Computed values

Task: estimate the DFT-HSE06 result for pyrite-type O₂Zn.
Answer: volume 9.8 Å³/atom

Task: estimate the DFT-r2SCAN result for CuHfInNi (space group F4̄3m).
Answer: a-axis length 6.279 angstrom

Task: estimate the DFT-HSE06 result for the (100) facet of As₂CoCr (space group Pmn2₁) (5.2 Å film).
Answer: net magnetic moment μ 1.08 μB per atom

Q: What does DFT-r2SCAN give for a neutral Ba vacancy in BaO₃Os (space group Pm3̄m) (35-atom cell)?
A: The mean outward relaxation of the nearest neighbours around the defect is 0.059 angstrom and the largest displacement of a host atom is 0.062 angstrom.